DFT results

At the DFT (PBEsol) level, Cu2MgSiTe4 (I-42m) shows a magnetic moment of 0.00 μB/atom.
According to r2SCAN meta-GGA, tetragonal Be<sub>8</sub>NiGe<sub>3</sub>Si<sub>4</sub>P<sub>16</sub> (I-4) (remark: the magnetic order is undecided) has a magnetic moment of 0.00 μB/atom.
At the r2SCAN meta-GGA level, alpha-MgSO<sub>4</sub> shows a magnetic moment of 0.00 μB/atom.
At the r2SCAN meta-GGA level, Nb2Ga5 (P4/mbm) shows a magnetic moment of 0.00 μB/atom.
At the r²SCAN+rVV10 level, monoclinic HfAg<sub>3</sub>F<sub>7</sub> (Cm) shows a magnetic moment of 0.00 μB/atom.
At the HSE06 hybrid DFT level, monoclinic BiLaSrBaO<sub>6</sub> (Pc) shows a magnetic moment of 0.00 μB/atom.
According to r2SCAN meta-GGA, tetragonal Ir<sub>2</sub>LaGe<sub>2</sub> (P4/nmm) has a magnetic moment of 0.00 μB/atom.
According to r2SCAN meta-GGA, tetragonal Sc<sub>5</sub>BS<sub>4</sub> (I4/m) has a magnetic moment of 0.00 μB/atom.